DFT (PBE) gives a two-dimensional structure of niobium tungsten sulfide (NbWS$_{4}$) (-1% in-plane uniaxial strain perpendicular to the shortest lattice vector) an electronic DOS in a window of about ±0.2 eV centered on the Fermi energy of 0.459 states/eV per atom.

rev-vdW-DF2 gives TiReS4 (P-6m2) (at 6 GPa) an electronic DOS in a window of about ±0.2 eV centered on the Fermi energy of 0.877 states/eV per atom.

DFT (PBEsol) predicts that Zr$_{2}$FePt$_{3}$ intermetallic (R$\bar{3}$m, rhombohedral) (+5.4% shear, axes [0001] and [1$\bar{1}$00]) has an average nearest-neighbor distance of 2.657 Å, a smallest first-neighbour distance of zirconium of 2.913 Å and a longest Zr–neighbour distance in the first coordination sphere of 3.197 Å.

hybrid DFT (HSE06) predicts that ordered Sc$_{0.75}$Al$_{0.25}$N (C2/m, monoclinic) has a calculated bandgap energy of 1.32 eV.